Computed values

Compound, Space group, Case, Method, Remark, Result
quartz (O2Si), No. 154, "carbon incorporated on the silicon sublattice next to a native oxygen interstitial, charge 0, C1 symmetry, local vibrational mode: the 5th highest of 5, in a phonon gap", DFT-r2SCAN, may lie within the host's longitudinal optical band, fraction of the mode's kinetic energy localized on the defect's C atom 0.05; KE(O)/KE(mode) for O at 1.38 Å from defect C (lower ratio of 2 such atoms) 0.03
diamond cubic Si, -, "carbon substitutional next to a silicon vacancy, charge -2, C1 but nearly Cs symmetry, local vibrational mode: the 2nd highest of 2", DFT-r2SCAN, the ground state's spin is unsure, "fraction of the mode's kinetic energy localized on the defect's C atom 0.81; mode KE fraction on one Si (1.87 Å from defect C) 0.12; squared amplitude of the normalised mass-weighted eigenvector on a Si atom 1.86 Å from the defect C, larger of 2 such values 0.04; lesser of the fractional contributions to the mode kinetic energy from the 2 Si neighbours 1.86 Å away from the C of the defect 0.03; vibration angle of the defect's C atom from a ⟨111⟩ direction 20 °"
monoclinic HfO2, P21/c, "N on O's site next to interstitial H, charge 0, at a 3-fold site of O, C1 symmetry, local vibrational mode: the 2nd highest of 2, a bend or wag of H across its bond to N", DFT-r2SCAN, -, fraction of the mode's kinetic energy localized on the defect's H atom 0.80; fraction of the mode's kinetic energy localized on the defect's N atom 0.16
4H-CSi, No. 186, "carbon-on-silicon antisite next to phosphorus incorporated on the silicon sublattice, 4H polytype, charge +1, C1 symmetry, local vibrational mode: the 4th highest of 7, mostly of atoms other than the defect's C and P, in a phonon gap", DFT-r2SCAN, -, mode KE fraction on one C (1.82 Å from defect P) 0.02